Within DFT-r2SCAN, La2PtAg (P21/m) is found to have a shortest La–Pt distance of 3.06 Å and a shortest Pt–Ag distance of 3.08 Å. Within DFT-r2SCAN, CaGe2Zn3 (C2/m, monoclinic) is found to have a shortest Zn–Ge distance of 2.48 Å and a shortest Ca–Ge distance of 3.09 Å.